DFT results

Q: What does r²SCAN+rVV10 give for rhombohedral ScIn3O6 (space group R3) (remark: doubtful: it includes the strain energy of another functional's geometry)?
A: The ΔEf is -2.41 eV/atom.

Measurements on HfO2 (monoclinic, P21/c) find a formation enthalpy of -3.9547 eV/atom (298 K).
Q: What does WC give for anatase HfO2?
A: The ΔEf is -3.52 eV/atom.

Task: estimate the GGA-PBE result for orthorhombic HfWSbP (space group Imm2).
Answer: volume per atom 18.9 Å^3/atom

Task: estimate the r²SCAN result for Al3NPAs (space group Imm2).
Answer: ρ 3.257 g cm⁻³, average nearest-neighbour interatomic distance 2.183 Å, lattice parameter along the a axis 3.676 Å, lattice constant b 3.679 Å, cell length c 15.15 Å and average distance from the Al site to the atoms in its nearest-neighbour shell 2.216 Å

Task: estimate the WC result for monoclinic HfNb7N8 (space group P2/m).
Answer: ΔEf -1.49 eV/atom

Q: What does bond-order (force field) give for tetragonal ordered Cd0.2Zn0.8Te (space group I-4m2)?
A: The volume per atom is 28.6 Å^3/atom.

Q: What does MACE-MPA-0 (machine-learned potential) give for monoclinic Y2TaNbO8 (space group C2) (-1.5% biaxial strain in the (100) plane)?
A: The E(ε) − E(0) is 4.804 meV per atom and the average of the two in-plane principal stresses (tension taken as positive) is -4.176 GPa.

Task: estimate the r²SCAN result for tetragonal ordered Hf0.5Ti0.5S2 (space group I-4m2) (+1.5% biaxial strain in the (100) plane) (remark: doubtful: the gap is so narrow that the bands may be crossed or inverted).
Answer: calculated Eg 0.13 eV

When unstrained SnO2 (cassiterite, P42/mnm) is measured, the density is 7 g/cm³ (synthetic). When unstrained SnO2 (rutile, P42/mnm) is measured, a = 4.74, c = 3.19 Å.
Q: What does GGA-PBE give for rutile SnO2 (space group P42/mnm) (+2% biaxial strain in the (001) plane)?
A: The lattice parameter along the a axis is 4.928 Å, the cell length c is 3.202 Å, the ρ is 6.435 g cm⁻³, the average nearest-neighbour interatomic distance is 2.091 Å, the minimum distance from O to its nearest neighbors is 2.091 Å and the maximum first-shell O–neighbour separation r_max is 2.140 Å.

Experiment gives unstrained Ag3SbS3 (R3c) a density of 5.85 g/cm³. Experiment gives unstrained Ag3SbS3 (pyrargyrite, R3c) a = 11.052, c = 8.718 Å.
Task: estimate the GGA-PBEsol result for pyrargyrite Ag3SbS3 (space group R3c) (-0.8% biaxial strain in the (0001) plane).
Answer: lattice parameter along the a axis 10.55 Å, cell length c 9.244 Å, ρ 6.052 g cm⁻³, average nearest-neighbour interatomic distance 2.416 Å, minimum distance from Sb to its nearest neighbors 2.504 Å and maximum first-shell Sb–neighbour separation r_max 2.504 Å

Q: What does GGA-PBE give for GaAl2BN4 (space group Pm) (at 3 GPa)?
A: The lattice parameter along the a axis is 4.837 Å, the lattice constant b is 3.003 Å, the cell length c is 5.250 Å, the ρ is 4.148 g cm⁻³, the average nearest-neighbour interatomic distance is 1.742 Å and the minimum distance from N to its nearest neighbors is 1.560 Å.

Q: What does PET-MAD-S 1.6 (machine-learned potential) give for cubic BaLi4La (space group F-43m) (remark: without LO-TO splitting)?
A: The highest-frequency Γ mode without LO–TO splitting is 295 cm-1.

Q: What does GGA-PBEsol give for ZrPtSi (space group P4222) (+0.5% uniaxial strain along [100])?
A: The cell length c is 6.015 Å, the ρ is 9.158 g cm⁻³, the average nearest-neighbour interatomic distance is 2.613 Å, the minimum distance from Zr to its nearest neighbors is 2.646 Å, the maximum first-shell Zr–neighbour separation r_max is 3.090 Å and the mean lateral strain ε_lat is -0.215 %.

Task: estimate the PBE+D3(BJ) result for trigonal ordered WS0.5Se1.5 (space group P3m1) (-0.75% biaxial strain in the (0001) plane).
Answer: min. optical phonon freq. at Γ (imag. as negative) 28.12 cm-1, direction-averaged optical dielectric constant 12.78 and orientationally averaged refractive index in the long-wavelength limit 3.575

Q: What does PET-MAD-S 1.6 (machine-learned potential) give for orthorhombic NbTa5IrPt (space group Pmm2) (+1% biaxial strain in the (100) plane)?
A: The E(ε) − E(0) is 3.565 meV per atom and the average of the two in-plane principal stresses (tension taken as positive) is 3.397 GPa.

Q: What does DFT-LDA give for Na3PS2Se2 (space group Fmm2)?
A: The average electron effective mass is 0.55 mₑ.

Q: What does PET-OMat-S (machine-learned potential) give for rhombohedral MoTiSi2 (space group R-3m)?
A: The ΔEf is -0.14 eV/atom.

Task: estimate the MACE-MPA-0 (machine-learned potential) result for orthorhombic V2Mo2Ge3Si5 (space group Amm2).
Answer: Voigt–Reuss–Hill shear modulus 136.5 GPa, Hill-averaged Young's modulus 331.2 GPa, Poisson's ratio (Hill) 0.213, polycrystalline longitudinal elastic wave velocity vl 7.563 km/s, polycrystalline transverse sound velocity 4.564 km/s and Debye temperature (elastic) 626.8 K

Task: estimate the GGA-PBE result for trigonal CdZn2S3 (space group P3m1) (+2.4% biaxial strain in the (0001) plane, other dimensions held).
Answer: average nearest-neighbour interatomic distance 2.412 Å, minimum distance from S to its nearest neighbors 2.366 Å and maximum first-shell S–neighbour separation r_max 2.582 Å

Task: estimate the GGA-PBEsol result for trigonal Cd3ZnS3Se (space group P3m1).
Answer: ρ 4.990 g cm⁻³, average nearest-neighbour interatomic distance 2.478 Å, lattice parameter along the a axis 4.064 Å, cell length c 13.44 Å and ⟨d⟩ from the Zn site to its 4 NNs 2.432 Å

Task: estimate the GGA-PBE result for trigonal LaY2LuO6 (space group P3m1) (+1.5% uniaxial strain along [0001]).
Answer: lattice parameter along the a axis 3.704 Å, cell length c 12.03 Å, ρ 6.826 g cm⁻³, average nearest-neighbour interatomic distance 2.303 Å, minimum distance from La to its nearest neighbors 2.286 Å and maximum first-shell La–neighbour separation r_max 2.667 Å

Q: What does GGA-PBE give for monoclinic Ga2AlSb3 (space group Cc)?
A: The ρ is 4.913 g cm⁻³, the average nearest-neighbour interatomic distance is 2.688 Å, the lattice parameter along the a axis is 7.607 Å, the lattice constant b is 13.18 Å, the cell length c is 7.607 Å and the β (conventional cell) is 109.5 deg.

Task: estimate the PET-OMat-S (machine-learned potential) result for SnGe4S2Se3 (space group R3m) (+2% biaxial strain in the (10-10) plane).
Answer: E(ε) − E(0) 2.877 meV per atom and average of the two in-plane principal stresses (tension taken as positive) 0.947 GPa

Task: estimate the SevenNet-l3i5 (machine-learned potential) result for K2Zn6O7 (space group P42/mnm) (-0.75% biaxial strain in the (100) plane).
Answer: E(ε) − E(0) -0.915 meV per atom and average of the two in-plane principal stresses (tension taken as positive) -0.947 GPa

Q: What does rev-vdW-DF2 give for trigonal ScGe2GaTe5 (space group P3m1)?
A: The volume per atom is 27.9 Å^3/atom.

Task: estimate the GGA-PBE result for orthorhombic BaNi5As3 (space group Cmcm).
Answer: largest local spin magnetic moment μ_spin 0.000 μ_B

Q: What does rev-vdW-DF2 give for Nb2S3Te (space group P-3m1) (remark: doubtful: it includes the strain energy of another functional's geometry)?
A: The ΔEf is -0.99 eV/atom.

Task: estimate the GGA-PBEsol result for KH2PO3S (space group Cm).
Answer: min. optical phonon freq. at Γ (imag. as negative) 82.92 cm-1, direction-averaged optical dielectric constant 2.797 and orientationally averaged refractive index in the long-wavelength limit 1.672

Task: estimate the DFT-LDA result for hexagonal Cd3BiNAs2 (space group P-6m2).
Answer: volume per atom 25.2 Å^3/atom

Task: estimate the GGA-PBE result for monoclinic ordered Ge1.5Si1.5N4 (space group Pm).
Answer: minimum distance from N to its nearest neighbors 1.743 Å and maximum first-shell N–neighbour separation r_max 1.867 Å

Task: estimate the optB88-vdW result for cubic LiPtAgGa (space group F-43m).
Answer: density of states N(E) averaged over approximately EF ± 0.2 eV 0.318 states/eV per atom and Fermi velocity averaged over the Fermi surface 10.09 10⁵ m/s

Task: estimate the MACE-MPA-0 (machine-learned potential) result for orthorhombic ZrHfNbN3 (space group Imm2) (remark: without LO-TO splitting).
Answer: highest-frequency Γ mode without LO–TO splitting 503 cm-1